{"formula": "Ti (0001)/Ni (100), fit 2", "xc": "r²SCAN+rVV10", "work of separation W_sep [J m-2]": 6.03, "d_min (film–substrate) [Å]": 2.37}
{"formula": "Sc (0001)/WS₂ monolayer contact", "xc": "r²SCAN+rVV10", "ideal work of separation (unrelaxed) [J m-2]": 1.99, "out-of-plane spacing between the 2D layer and the electrode [Å]": 2.17, "contact work function [eV]": 3.70, "shift of the vacuum level caused by the 2D overlayer [eV]": 0.789}
{"formula": "GaAs (100)/SrO (100)", "xc": "r²SCAN+rVV10", "work of separation W_sep [J m-2]": 0.866, "d_min (film–substrate) [Å]": 1.93, "dipole-induced potential shift at the interface [eV]": 3.11}
{"formula": "Sb₂Te₂Se (0001) deposited on cubic C (111)", "xc": "r²SCAN+rVV10 with HSE06 band edges", "valence band lineup (Sb₂Te₂Se measured from C) [eV]": 1.37, "conduction band lineup (Sb₂Te₂Se measured from C) [eV]": -3.73}
{"formula": "GeSe (100) deposited on Li₃Sb (110)", "xc": "r²SCAN+rVV10 with HSE06 band edges", "valence band lineup (GeSe measured from Li₃Sb) [eV]": -0.586, "conduction band lineup (GeSe measured from Li₃Sb) [eV]": -0.283}
{"formula": "Pt (111)/Ti₂AlC (0001)", "xc": "r²SCAN+rVV10", "work of separation W_sep [J m-2]": 6.25, "d_min (film–substrate) [Å]": 2.47, "contact potential difference Φ(Pt) − Φ(Ti₂AlC) [eV]": 0.918}
{"formula": "junction between β-(AlₓGa₁₋ₓ)₂O₃ (x = 0.375) and β-(AlₓGa₁₋ₓ)₂O₃ (x = 0.125) on a (001) β-Al₀.₇₅Ga₁.₂₅O₃ substrate", "xc": "a dielectric-dependent hybrid + spin-orbit coupling", "conduction band lineup (β-Al₀.₂₅Ga₁.₇₅O₃ measured from β-Al₀.₇₅Ga₁.₂₅O₃) [eV]": -0.471, "calculated energy gap of β-Al₀.₇₅Ga₁.₂₅O₃ [eV]": 5.94, "calculated energy gap of β-Al₀.₂₅Ga₁.₇₅O₃ [eV]": 5.41}
{"formula": "LiTl (111)/Ta₂Ni (110)", "xc": "r²SCAN+rVV10", "work of separation W_sep [J m-2]": 3.05, "d_min (film–substrate) [Å]": 2.87, "contact potential difference Φ(LiTl) − Φ(Ta₂Ni) [eV]": -0.153}
{"formula": "Sb₂Te (0001)/WSe₂ (0001)", "xc": "r²SCAN+rVV10", "d_min (film–substrate) [Å]": 3.58, "dipole-induced potential shift at the interface [eV]": 0.153}
{"formula": "ZnSe/Zn0.25Mg0.75Se on ZnSe(001)", "xc": "HSE06 + spin-orbit coupling", "conduction band lineup (Zn₀.₂₅Mg₀.₇₅Se measured from ZnSe) [eV]": 0.199, "valence band lineup (ZnSe measured from Zn₀.₂₅Mg₀.₇₅Se) [eV]": 0.604, "calculated energy gap of ZnSe [eV]": 2.32, "calculated energy gap of Zn₀.₂₅Mg₀.₇₅Se [eV]": 3.13}
{"formula": "LaP (100)/Sb₂Te₃ (0001)", "xc": "r²SCAN+rVV10", "work of separation W_sep [J m-2]": 0.487, "d_min (film–substrate) [Å]": 3.31, "dipole-induced potential shift at the interface [eV]": -0.514}
{"formula": "BaNbO₃ (111)/PrH₂ (111)", "xc": "r²SCAN+rVV10", "work of separation W_sep [J m-2]": 1.39, "d_min (film–substrate) [Å]": 1.88, "contact potential difference Φ(BaNbO₃) − Φ(PrH₂) [eV]": 1.17}